First-principles data

formula; system; theory; zero-phonon line for hole capture in charge state 0 [eV]; Franck–Condon shift for hole capture at charge 0 [eV]; average phonon energy ⟨ħω⟩ for hole trapping at a defect of charge 0 [meV]; lower bound on the electron–phonon coupling strength (Huang–Rhys S) for hole capture at defect charge 0; classical hole capture barrier (q = 0) [eV]; PL peak position for radiative hole capture by the 0 charge state [eV]
2H-MoS2; Cl dopant on a S site (Cl_S); r²SCAN+rVV10 with HSE06 band edges; 0.97; 0.18; 29; 6.0; 0.90; 0.80